First-principles data

| Crystal | Space group | Functional | Result |
|---|---|---|---|
| C12H14CuO7P2 | C2/c | r2SCAN+rVV10 shifted to the HSE06 gap | zero-frequency electronic refractive index 1.67; optical permittivity ε_opt 2.80; refractive index at 589 nm 1.70; optical anisotropy Δn in the long-wavelength limit 0.177; optical birefringence at 589 nm 0.192; ν_d 40 |
| hexagonal DyRh₃B₂ | P6/mmm, #191 | r2SCAN | shear modulus 114 GPa; Young's modulus 294 GPa; Poisson's ratio (μ) 0.29; density 10.5 g/cc; bulk modulus of elasticity 228 GPa; universal anisotropy factor A_U 0.25 |
| tetragonal K₂PdBr₄ | P4/mmm, #123 | r2SCAN+rVV10 shifted to the HSE06 gap | zero-frequency electronic refractive index 1.83; optical permittivity ε_opt 3.36; refractive index at 589 nm 1.90; optical anisotropy Δn in the long-wavelength limit 0.268; optical birefringence at 589 nm 0.332; energy at which direct absorption first reaches 1 per micrometre 3.48 eV |
| tetragonal ordered MgHf₀.₅Zr₄.₅ | P4/mmm, #123 | r2SCAN | interband imaginary permittivity ε″ at 3 eV 15; interband imaginary permittivity ε″ at 5 eV 6.1 |